First-principles data

[PBEsol] NpCuPO (P4/nmm), +2.4% uniaxial strain along [001]: total magnetic moment per atom = 0.77 μB per atom
[HSE06] Fe3PdPtNi7 (Pmmm, orthorhombic): total magnetic moment per atom = 1.43 μB per atom